{"compound": "BiCa₂OSbSr₂", "space_group": "I4mm", "method": "DFT (PBEsol)", "c13 [GPa]": 23.06, "c33 [GPa]": 81.81, "c44 [GPa]": 25.74, "Poisson's ratio ν_H in the Hill approximation": 0.221, "polycrystalline P-wave velocity [km/s]": 4.151, "S-wave velocity of the polycrystalline material [km/s]": 2.484}